Q: What does MS1 give for the neutral H interstitial (H_i) in tetragonal Ag8P (I4/mmm) (27-atom cell, Ag-rich growth conditions) (remark: doubtful: it includes the strain energy of another functional's geometry)?
A: The E_f is 0.76 eV.

Task: estimate the HISS result for the (100) surface of RbZnInAs2 (C2/m) (13.5 Å film).
Answer: electron affinity (EA) 3.04 eV

Q: What does DFT-LDA give for a neutral Sc-site vacancy (V_Sc) (site 3 of 3) in monoclinic Y2Sc3InN6 (C2) (pure-element reservoirs, 36-atom supercell) (remark: doubtful: it includes the strain energy of another functional's geometry)?
A: The E_f is 9.43 eV.

Q: What does PBE0 give for Be on the Pb site (Be_Pb) (site 2 of 2) in orthorhombic Pb3O4 (Pbam) (site fraction 1/12)?
A: The calculated largest spacing between adjacent energy levels near the Fermi level is 2.854 eV and the calculated HOMO-LUMO gap is 2.854 eV.
Experiment gives undoped Pb3O4 (P42/mbc) a band gap of 2.1 eV (diffuse reflectance spectroscopy).